Compound, Symmetry, System, Method, Remark, Isotropic hyperfine coupling constant of ¹⁷⁷Hf [MHz], ¹⁷⁷Hf anisotropic hyperfine parameter b (A∥ = a + 2b) [MHz]
polar orthorhombic hafnium(IV) oxide, "Pca2_1, #29", "C(O)–F(O) pair, charge +2, spin 1/2, on the O site with 3 Hf at a mean 2.10 Å and the O site with 3 Hf at a mean 2.10 Å, about C1 symmetry, nucleus: Hf with 6 O at 2.09 to 2.30 Å and 1 C at 2.23 Å, 2.23 Å from the atom with the most spin", DD-PBE0 on HSE06 geometries, the electron may be partly the host's own; the isotropic part lacks core polarization, 29.2, 7.24